Computed values

Crystal	Space group	System	Method	Remark	Result
ZnAl2SiAs4	Pmn21	(210) surface, slab: large	the study of adsorption in HSE06+D4 (starting from r2SCAN's structures)	-	adsorption energy of H by HSE06+D4 -0.10 eV
Hf8BC3N4	R-3m	(01-12) surface	the study of adsorption in HSE06+D4 (starting from r2SCAN's structures)	-	adsorption energy of H by HSE06+D4 -0.56 eV; adsorption energy of N by HSE06+D4 -0.79 eV; adsorption energy of H less that of N by HSE06+D4 0.23 eV
(100) Ag2CdSiTe2Se2 surface	C2, No. 5	-	the study of adsorption in HSE06+D4 (starting from r2SCAN+rVV10's structures)	-	adsorption energy of H by HSE06+D4 0.98 eV
(101) LaPdGa surface	Pnma, No. 62	-	the study of adsorption in HSE06+D4 (starting from r2SCAN's structures)	-	adsorption energy of H by HSE06+D4 -0.73 eV; adsorption energy of CO by HSE06+D4 -1.46 eV; adsorption energy of H less that of CO by HSE06+D4 0.73 eV
(001) Hf7Ge8 surface	P21, No. 4	slab: large	the study of adsorption in HSE06+D4 (starting from r2SCAN's structures)	-	adsorption energy of H by HSE06+D4 -0.57 eV
(010) Hf5C4N surface	Immm, No. 71	-	the study of adsorption in HSE06+D4 (starting from r2SCAN's structures)	-	adsorption energy of H by HSE06+D4 -0.36 eV; adsorption energy of OH by HSE06+D4 -0.86 eV; adsorption energy of H less that of OH by HSE06+D4 0.50 eV
(110) ScNiAs surface	F-43m, No. 216	-	the study of adsorption in HSE06+D4 (starting from r2SCAN's structures)	-	adsorption energy of H by HSE06+D4 -1.29 eV
(01-11) YAl2Si2 surface	P-3m1, No. 164	-	the study of adsorption in HSE06+D4 (starting from r2SCAN's structures)	-	adsorption energy of H by HSE06+D4 -0.56 eV
(023) ZrTa2N4 surface	Cmcm, No. 63	-	the study of adsorption in HSE06+D4 (starting from r2SCAN's structures)	-	adsorption energy of H by HSE06+D4 -1.26 eV
Y2O3	R-3c	(01-12) surface	the study of adsorption in HSE06+D4 (starting from r2SCAN's structures)	-	adsorption energy of H by HSE06+D4 0.83 eV
(112) NiB surface	I41/amd, No. 141	-	the study of adsorption in HSE06+D4 (starting from r2SCAN's structures)	-	adsorption energy of H by HSE06+D4 -0.46 eV; adsorption energy of CO by HSE06+D4 -1.39 eV; adsorption energy of H less that of CO by HSE06+D4 0.94 eV
(110) BeZn2Si3As6 surface	I-42d, No. 122	slab: large	the study of adsorption in HSE06+D4 (starting from r2SCAN's structures)	-	adsorption energy of H by HSE06+D4 -0.01 eV
(101) NiIn3 surface	P42/mnm, No. 136	-	the study of adsorption in HSE06+D4 (starting from r2SCAN's structures)	-	adsorption energy of H by HSE06+D4 -0.26 eV; adsorption energy of CO by HSE06+D4 -1.40 eV; adsorption energy of H less that of CO by HSE06+D4 1.14 eV
(001) Ni2Sn surface	I4/mmm, No. 139	-	the study of adsorption in HSE06+D4 (starting from r2SCAN's structures)	-	adsorption energy of H by HSE06+D4 -0.04 eV; adsorption energy of CO by HSE06+D4 -1.61 eV; adsorption energy of H less that of CO by HSE06+D4 1.57 eV
(010) B33 HfNi surface	Cmcm, No. 63	-	the study of adsorption in HSE06+D4 (starting from r2SCAN's structures)	-	adsorption energy of H by HSE06+D4 -1.02 eV; adsorption energy of S by HSE06+D4 -3.28 eV; adsorption energy of H less that of S by HSE06+D4 2.26 eV
(110) ordered Mg0.75Zn0.25O surface	Pm-3m, No. 221	-	the study of adsorption in HSE06+D4 (starting from r2SCAN's structures)	at this coverage	adsorption energy of H by HSE06+D4 0.91 eV